First-principles data

amorphous ternary oxide containing gallium and zinc in a mole ratio of 2 to 1, Zn atom (bonded to 4 O; 3.65 Å from the defect) at interstitial H (charge -1; as H on metal; nearest metals Zn at 1.7 Å, Ga at 1.7 Å, Ga at 2.8 Å, Ga at 3.0 Å and Ga at 3.4 Å); r2SCAN (remark: not checked against measurements; a learned potential made the glass; usually not the lowest form at this charge; without the cell's charged background, about 0.2 eV higher per unit of positive charge; with the core hole its sign may differ); Zn 1s binding energy shift in the initial-state approximation, relative to the Zn mean in the pristine film 0.28 eV; Zn 1s BE shift (initial state only, same atom, defective minus pristine) -0.11 eV